First-principles data

Compound, Space group, Case, Functional, Remark, Result
Si (silicon), Fd-3m, "V_Si at a 30° Shockley partial, Burgers vector 1/6⟨112⟩, line along ⟨110⟩, glide plane (111), core structure: glide set, with its core atoms paired along the line, one defect per 15.4 Å of line", r²SCAN, this method missed its lab check, "binding energy to the dislocation (positive if they attract, Fermi level 0.14 eV above the valence band) 1.72 eV; binding energy to the dislocation (positive if they attract, Fermi level 0.73 eV above the valence band) 1.52 eV"
Mo(NMe2)4 adsorbed on bare W(110), -, "coverage 0.88 per nm², reacted: split into MoC8H22N4 (on W) and 2 × H (on W), 3 C-H bonds opened and 1 Mo-H bond formed", r2SCAN+rVV10, this method missed its lab check; other products may be lower, reactive adsorption energy from the gas (negative if exothermic) -6.94 eV
rock salt GaN with Mg on 8.33% of the cation sites and Zr on 8.33% of the cation sites, -, "stress-free, one quasi-random Ga40Mg4Zr4N48 cell", r²SCAN, the same calculation in HSE06 missed its lab check, computed band gap (counting any defect levels) 1.68 eV
"ZrO2, tetragonal, S.G. P42/nmc, 6.25% of cation sites occupied by Ge", -, "in-plane lattice fixed to the polar phase's (111) plane at +3% biaxial strain, most stable orientation of this phase, one Zr30Ge2O64 special quasirandom structure", PBEsol, "not checked against measurements; the tetragonal cell is distorted, and is tetragonal only on average", mean optical permittivity 5.42
TaN, P-6m2, "free-standing 0.76 nm thick (10-10) film, 6 atomic layers, unlike faces with the top one Ta-terminated", r²SCAN, not checked against measurements, excess energy over the bulk crystal (0 K) 0.526 eV/atom; excess energy per nominal surface area (0 K) 2.98 J/m²
the gas-phase reaction RuO4 + SiCl(OSiH3)3 → RuO3(OSi(OSiH3)3)Cl, -, second reactant: a molecular model of a chloride; surface modeled: silica, PBE0-D3(BJ)//ωB97X-D3(BJ), not checked against measurements, "activation enthalpy at 298 K (from separated reactants, singlet path) 124.0 kJ/mol"
vacuum-separated Hf0.5Zr0.5O2 (110) slab containing 8 cation planes and constructed from the non-centrosymmetric orthorhombic structure (space group Pca2_1), -, "+1.5% in-plane biaxial strain, no adsorbates, polar axis along [001], Hf and Zr on alternating planes", r2SCAN on r2SCAN+rVV10 geometries, not checked against measurements, "surface energy (mean of both faces, relative to the equally strained crystal) 1.65 J/m²; energy relative to the bulk monoclinic (P21/c) phase without strain 555.4 meV per cation; energy of the equally strained crystal that it was cut from relative to the bulk monoclinic (P21/c) phase without strain 68.7 meV per cation; magnitude of the difference between its faces' vacuum levels 0.00 eV"
polar orthorhombic (Pca21) ZrO2 with La on 6.25% of the cation sites and F on 3.12% of the anion sites, -, "unstressed, one Zr30La2O62F2 special quasi-random structure, single-domain, long axis labelled 1, positive 3 along the polarization relative to the fluorite parent phase", LDA, not checked against measurements, piezoelectric constant e33 -1.77 C/m²; piezoelectric constant e31 -1.18 C/m²; piezoelectric constant e32 -1.45 C/m²; piezoelectric constant e15 -0.15 C/m²; piezoelectric constant e24 0.84 C/m²